{"compound": "the first intermediate in the aqueous oxidation of the Si-H bond of SiH(OH)2-H by peracetic acid", "system": "3 further explicit waters, etchant at 1 mol/L, multistep oxidation; at this point: adduct", "method": "B3LYP-D4/C-PCM", "Si–H distance to the leaving group [Å]": 1.480}
{"compound": "rhombohedral BaTiO3", "system": "nitrogen interstitial defect (N_i), in the growth that favours it most, with chemical potentials relative to the elements of -1.03 eV for N", "method": "r2SCAN with HSE06 band edges", "remark": "a lower state may be missing; not checked against measurements", "E_form (EF at midgap) [eV]": 5.64}
{"compound": "silicon (001)-2x1 passivated with hydrogen except at the sites involved", "system": "reaction Sb(CH3)3(g) → Sb(CH3)2* + CH3* (dissociative adsorption) at the two atoms of one dimer (bare Si and bare Si), 2.36 nm² cell", "method": "HSE06-D3(BJ)//r2SCAN+rVV10", "remark": "not checked against measurements", "pre-reaction adsorption energy (negative = energetically favorable) [eV]": -1.74, "reaction energy ΔE (separated reactants → product) [eV]": -3.26}
{"compound": "gas-phase reaction Ga(CH3)F2 + HF → GaF3 + CH4", "method": "ωB97M-V//ωB97X-D3(BJ)", "ΔHr(T = 298 K) [kJ mol⁻¹]": -53.6, "reaction Gibbs free energy (T = 100 °C, p = 1 bar) [kJ mol⁻¹]": -46.5, "reaction Gibbs free energy (T = 200 °C, p = 1 bar) [kJ mol⁻¹]": -44.7, "reaction Gibbs free energy (T = 300 °C, p = 1 bar) [kJ mol⁻¹]": -42.7, "reaction Gibbs free energy (T = 400 °C, p = 1 bar) [kJ mol⁻¹]": -40.7}
{"compound": "3C-SiC", "space_group": "F-43m", "system": "C on Si's site next to C on Si's site, in its lowest form at each charge", "method": "r2SCAN", "remark": "the pair may not be bound; not checked against measurements", "lowest principal value of the force dipole tensor at defect charge q = 0 (positive when it dilates the crystal) [eV]": -27.6, "second-largest principal component of the elastic dipole tensor for charge state 0 (positive if the defect expands the lattice) [eV]": -27.4, "highest principal component of the elastic dipole tensor, P_max (charge state 0, positive for expansion of the host) [eV]": -26.1}
{"compound": "α-cristobalite SiO2(101) with 4.9 single silanols per nm²", "system": "reaction Ta-O-H* + InMe3 → Ta-O-InMe2* + CH4 (next cycle's ligand exchange; following O-H* + TaCl5 → O-TaCl4* + HCl and then O-TaCl4* + H2O → O-TaCl3(OH)* + HCl and then O-TaCl3(OH)* + H2O → O-TaCl2(OH)2* + HCl and then O-TaCl2(OH)2* + H2O → O-TaCl(OH)3* + HCl and then O-TaCl(OH)3* + H2O → O-Ta(OH)4* + HCl; the grafted Ta is bonded to one O and one OH of the surface), 1.63 nm² cell", "method": "HSE06-D3(BJ)//r2SCAN+rVV10", "computed E_gap (thin slab, incl. surface states, before reaction) [eV]": 6.96, "top of the slab's occupied states referenced to vacuum before the step [eV]": -8.42, "energy of the slab's lowest unoccupied state relative to the vacuum level before reaction [eV]": -1.46, "computed post-reaction bandgap of the thin slab with surface states included and any volatile product desorbed [eV]": 5.76, "top of the slab's occupied states referenced to vacuum after the step once any gaseous product has left [eV]": -7.06, "vacuum-referenced LUMO level of the slab after the step and desorption of any gaseous product [eV]": -1.29}
{"compound": "gas-phase dissociative ionization e⁻ + CoCp(CO)(thf) → CoCp(thf)⁺ + CO + 2 e⁻", "system": "thf: tetrahydrofuran", "method": "r2SCAN-D4//ωB97X-D3(BJ)", "remark": "not checked against measurements; a ground state's spin is unsure", "thermochemical reaction threshold ΔE(0 K) [eV]": 7.40}
{"compound": "clean Co(0001) surface", "system": "Br atom (bonded to 3 Co of the surface; one of 2 alike) of reacted Br2 (split into 2 × Br (on Co)), coverage 1.19 per nm²", "method": "r2SCAN+rVV10", "remark": "other products may be lower", "d(Br–Co_surf) [Å]": 2.47, "perpendicular height above the outermost heavy atom of the adsorbate-free substrate [Å]": 2.0}
{"compound": "HfC", "space_group": "#225", "system": "vacancy-mediated sodium diffusion, on Hf's site, paired with a vacancy of Hf", "method": "RPBE on r2SCAN geometries", "remark": "the same calculation in r2SCAN missed its lab check; a lower path may be missing", "Q at fixed vacancy concentration [eV]": 2.61}
{"compound": "1−/2− redox pair of [VF5(OH)] in aqueous solution", "method": "r2SCAN-D4/SMD//B3LYP-D4 with no outer waters and a literature proton hydration energy", "remark": "the same calculation in ωB97M-V/SMD missed its lab check; the method's mean absolute error on like measurements is 0.26 V", "standard reduction potential vs. SHE [V]": 0.59}
{"compound": "reaction AlH(CH3)2* → Al(CH3)2* + H* on Al/Sc-terminated Al3Sc(111) precovered with 2.5 (MeCp) per nm²", "system": "2.03 nm² cell", "method": "RPBE//rev-vdW-DF2", "remark": "the surface itself rearranges; the layer rearranges into a higher form than its reference, and a lower one may exist; may include a further rebuilding of the surface; the clean surface was searched harder than the layer; the clean surface's cell may differ in width", "TS energy shift, covered minus clean surface, gas-referenced [eV]": 1.06}
{"compound": "amorphous phase of In-Ga-Zn-O with 1:3:6 cation stoichiometry", "system": "O atom (bonded to 1 Ga and 3 Zn at 1.84 to 2.14 Å), defect-free, quenched sample 7", "method": "HSE06 on r2SCAN geometries", "remark": "such values missed their lab check; a learned potential made the glass", "electric quadrupole coupling constant C_Q of the O-17 nucleus [MHz]": -2.35}
{"compound": "amorphous Ga-Zn oxide (Ga:Zn = 5:1)", "system": "Zn atom (neighbours O at 1.86, 1.87, 2.11 and 2.42 Å; nearest metal Ga at 2.81 Å; 2.44 Å from the defect) at an O vacancy (charge +2; the missing O was bonded to 2 Ga and 1 Zn; nearest metals Ga at 1.8 Å, Zn at 2.4 Å, Ga at 2.5 Å, Ga at 3.2 Å and Ga at 3.5 Å)", "method": "r2SCAN ΔSCF", "remark": "not checked against measurements; a learned potential made the glass; without the cell's charged background, about 0.2 eV higher per unit of positive charge", "ΔBE(Zn 2p) relative to the Zn mean in the defect-free film [eV]": 0.86}
{"compound": "amorphous Ga-Zn oxide (Ga:Zn = 1:1)", "system": "O atom (bonded to 2 Ga and 1 Zn; 3.38 Å from the defect) at an O vacancy (charge +2; the missing O was bonded to 1 Ga and 2 Zn; nearest metals Zn at 2.5 Å, Zn at 2.5 Å, Ga at 2.8 Å, Ga at 3.1 Å and Ga at 3.4 Å)", "method": "r2SCAN", "remark": "such values missed their lab check; a learned potential made the glass; includes a lasting rearrangement of the glass", "electric quadrupole coupling constant C_Q of the O-17 nucleus [MHz]": 4.60, "asymmetry parameter of the nuclear quadrupole interaction": 0.32}
{"compound": "a shorted capacitor of polar (Pca21) Hf0.5Zr0.5O2 (001) between N-ended TiN(111) electrodes", "system": "8 cation planes thick, ordered alloy, rock-salt TiN strained to fit the film, abrupt single-domain model, polarization counted from cubic fluorite, at the interface that the polarization points toward", "method": "r2SCAN+rVV10", "remark": "not checked against measurements; an electrode reconstructed; the film reconstructed here", "surface density of contacts between the film's Zr and the electrode's N [per nm²]": 7.6, "shortest contact distance between film Zr and electrode N atoms [Å]": 2.29, "⟨d⟩ of Zr(film)–N(electrode) contacts [Å]": 2.59, "surface density of contacts between the film's Zr and the electrode's Ti [per nm²]": 11.4, "shortest contact distance between film Zr and electrode Ti atoms [Å]": 3.13, "⟨d⟩ of Zr(film)–Ti(electrode) contacts [Å]": 3.51}
{"compound": "bare GaAs(110)", "system": "etch step CH3F(g) → CH3 (on 1 As) + F (on 1 Ga) (CH3F breaking its C-F bond), 1.35 nm² cell", "method": "r2SCAN+rVV10", "remark": "its k-points omit Γ, so the gap may be too wide", "highest occupied orbital energy of the initial slab on the absolute vacuum scale [eV]": -5.54, "slab LUMO energy vs. vacuum before the reaction step [eV]": -3.86}
{"compound": "glassy SiO_x at x = 1.5 (Si44O66 structural model)", "system": "one NH3 molecule, at one cell's bottleneck, in a ring of 8 Si and 7 O atoms, centred 1.72 Å from the nearest atom of the undisturbed glass, closest contact H to O 1.90 Å", "method": "transition-state theory on r2SCAN+rVV10", "remark": "not checked against measurements; the glass is a bond-switching model; for the intact gas, which may also react with the glass; uncertain by an order of magnitude or more; a real film may be far more permeable", "log10 permeability coefficient (mol m⁻¹ s⁻¹ Pa⁻¹) for that cell at 200 °C, dilute gas": -24.3, "log10 permeability coefficient (mol m⁻¹ s⁻¹ Pa⁻¹) for that cell at 400 °C, dilute gas": -21.8, "log10 permeability coefficient (mol m⁻¹ s⁻¹ Pa⁻¹) for that cell at 900 °C, dilute gas": -19.1}
{"compound": "Rh(acac)2* + O* → Rh(acac)* + CH3C(O)2CHC(CH3)O* on Rh(100)", "system": "acac: acetylacetonate", "method": "r2SCAN+rVV10//rev-vdW-DF2", "remark": "the same calculation in rev-vdW-DF2 missed its lab check; the barrier may be too low, as DFT didn't follow the whole path; DFT didn't follow the whole path", "activation energy Ea (reference: reactants adsorbed separately) [eV]": 2.06}
{"compound": "VN", "space_group": "#187", "system": "manganese-on-nitrogen substitution (Mn_N)", "method": "RPBE on r2SCAN geometries", "remark": "not checked against measurements", "heat of solution of manganese (references: bulk Mn, N2) [eV]": 6.36}
{"compound": "zinc at a Σ7 (321)[-111] symmetrical tilt grain boundary in face-centered cubic iridium", "system": "1.21 solute atoms per nm²", "method": "PBEsol", "remark": "the same calculation in r2SCAN missed its lab check", "segregation energy at the most stable site, relative to the most stable site in bulk Ir (negative = bound) [eV]": -0.20}
{"compound": "cleavage of the Si–O bond by H3PO4 in water for the Si(OH)F2-OSiH3 cluster model of SiO2", "system": "2 further explicit waters, etchant at 1 mol/L, associative path", "method": "LC-ωPBE-D3(BJ)/SMD//B3LYP-D4", "remark": "this method missed its lab check; in ωB97M-V/SMD it lies below a neighboring minimum, so is no barrier from that side", "Gibbs free energy of the second transition state (H transfer) relative to the separated reactants at 25 °C [kJ mol⁻¹]": 40.3, "free energy of the third transition state (Si-O bond breaking) with respect to the isolated reactants at 25 °C [kJ mol⁻¹]": 44.2}
{"compound": "adsorbed CHC on CoAl(110) (mixed Al/Co termination, O precoverage 6.6 nm⁻²)", "system": "0.91 nm² cell", "method": "rev-vdW-DF2", "nearest-neighbour C_ads–Co_surf distance [Å]": 1.80, "nearest-neighbour C_ads–Al_surf distance [Å]": 2.16, "d(C–C) in the adsorbate [Å]": 1.34, "r(C–H) within the adsorbate [Å]": 1.09}
{"compound": "alpha-Al2O3", "system": "gallium–zinc defect pair (GaAl–ZnAl), charge 0, spin 1/2, about C1 symmetry, nucleus: Al with 6 O at 1.85 to 1.96 Å, 1.92 Å from the atom with the most spin", "method": "r2SCAN on HSE06 geometries", "remark": "HSE06, which gave the structure, may spread the hole too far", "²⁷Al CQ [MHz]": 2.79, "net unpaired spin inside the atomic Voronoi polyhedron [electrons]": -0.004}
{"compound": "K atom inserted into amorphous Pd80Si20", "system": "relaxed from the largest voids, mean over sites", "method": "r2SCAN", "remark": "a learned potential made the glass", "net Bader charge on K in the relaxed resting position [e]": 0.67, "atomic volume of K at its relaxed site from Bader analysis [Å³]": 15.0, "magnetic moment on K at its relaxed site [μ_B]": 0, "nearest-neighbor distance of K in the relaxed structure [Å]": 2.80}
{"compound": "beta-Ga2O3", "system": "arsenic-on-gallium substitution (AsGa), on the Ga site with 6 O neighbours at a mean 2.00 Å, net spin 1 μB at charge +1 and 0 μB at charge 0, in a metastable form at charge +1", "method": "HSE06", "remark": "one charge is never the lowest (negative U); such energies were too low in their lab check", "photon energy of vertical emission on electron capture at charge +1, if radiative [eV]": 0.31, "vertical absorption energy for exciting an electron from the defect at charge 0 to the conduction band [eV]": 2.82}
{"compound": "monoclinic ZrO2", "system": "nitrogen-on-oxygen substitution (NO), on the O site with 3 Zr neighbours at a mean 2.09 Å, net spin 1 μB at charge +2 and 0 μB at charge +1, in a metastable form at charge +2", "method": "HISS", "remark": "one charge is never the lowest (negative U); such values missed their lab check", "photon energy of vertical emission on electron capture at charge +2, if radiative [eV]": 2.45, "vertical absorption energy for exciting an electron from the defect at charge +1 to the conduction band [eV]": 5.34}
{"compound": "cubic SrTiO3 (Pm-3m) with Cl on 2.08% of the O sites (1.0×10²¹ cm⁻³)", "system": "periodic array of neutral dopants, at the undoped r2SCAN lattice, no spin-orbit coupling", "method": "LAK on r2SCAN geometries", "remark": "the same calculation in HSE06 missed its lab check; forms that distort the whole host were lower", "electron optical mass (pristine host, rigid-band model, same carrier concentration) [mₑ]": 0.769, "unscreened plasma energy of the undoped host in the rigid-band approximation at the same electron concentration [eV]": 1.37}
{"compound": "gaseous YH(OMe)2", "system": "name: hydridodimethoxoyttrium", "method": "G0W0@ωB97X-D3(BJ)//ωB97X-D3(BJ)", "remark": "not checked against measurements", "EB of occupied level 7 (numbered from the HOMO, degenerate levels grouped) [eV]": 21.6, "EB of occupied level 8 (numbered from the HOMO, degenerate levels grouped) [eV]": 29.3, "EB of occupied level 9 (numbered from the HOMO, degenerate levels grouped) [eV]": 32.6, "EB of occupied level 10 (numbered from the HOMO, degenerate levels grouped) [eV]": 33.1}
{"compound": "reaction HfCp2(NH)* → HfCp(NH)* + (Cp)* on Hf/N-terminated HfN(100)", "method": "RPBE//rev-vdW-DF2", "remark": "this method puts whole depositions too far uphill; an adsorbate's ring lies on the surface, and has nearly left its metal", "reaction energy E_rxn, non-interacting separate adsorbates [eV]": -0.47}
{"compound": "Ru2Al3", "space_group": "#139", "system": "Cu solute, rich limits set by the pure elements or spontaneous vacancies, ignoring other compounds", "method": "PBEsol on r2SCAN geometries", "remark": "the same calculation in r2SCAN missed its lab check; this route is in doubt", "activation energy for Ru-vacancy-mediated diffusion at equilibrium under Ru-rich conditions, referenced to the most stable site [eV]": 5.92, "activation energy for Al-vacancy-mediated diffusion at equilibrium under Ru-rich conditions, referenced to the most stable site [eV]": 2.85, "activation energy for Ru-vacancy-mediated diffusion at equilibrium under Al-rich conditions, referenced to the most stable site [eV]": 3.72, "activation energy for Al-vacancy-mediated diffusion at equilibrium under Al-rich conditions, referenced to the most stable site [eV]": 6.24}
{"compound": "Ge_Al substitutional at a three-N-backed Al dangling-bond site near a Si3N4/polar-face Al0.25Ga0.75N interface", "system": "0.7 Å into the Al0.25Ga0.75N from interface 1, the metal face, (0001), of Al0.25Ga0.75N against Si3N4", "method": "HSE06", "remark": "one site in one model", "net magnetic moment (spin only) in charge state +1 [μ_B]": 1, "Ge–N bond length, the shortest bond of the Ge atom, in charge state +1 [Å]": 1.909, "IAO charge of the Ge atom, charge state +1 [e]": 0.93, "largest atomic Hirshfeld spin population, on Ge, charge state +1 [μ_B]": 0.48}
{"compound": "reactant complex of the gas-phase abstraction Co(tmeda)Cl2 + NH2 → Co(CH3N(CH2)CH2CH2N(CH3)CH3)Cl2 + NH3", "system": "triplet; tmeda: tetramethylethylenediamine", "method": "ωB97X-D3(BJ)", "remark": "spin-contaminated", "d(C–H) for the bond broken by the reaction [Å]": 1.10, "C-H Mayer bond order (bond broken by the reaction)": 0.94, "N–H distance (bond formed in the reaction) [Å]": 2.53, "Mayer bond order for the nitrogen–hydrogen bond established in the course of the reaction": 0.00}